Calculated properties

With r²SCAN, we obtain for Zr3HfY4Sb4 (#12) a mean bond length at the Zr site for 8-fold coordination of 3.046 Å and a mean bond length at the Hf site for 8-fold coordination of 3.039 Å. Calculations on Zn6Pd3TiZr2 (#44) with r²SCAN yield a mean bond length at the Zr site for 8-fold coordination of 2.777 Å.